Q: What does r2SCAN+D3(BJ) give for Cs₂Ag₂SiC₃ in Pmm2 (remark: doubtful: the cell and its end members may not have kept one structure)?
A: The alloy formation enthalpy from the P42/mmc parent compounds CsAgC₂ and CsAgSi₂ is 138.3 meV atom⁻¹.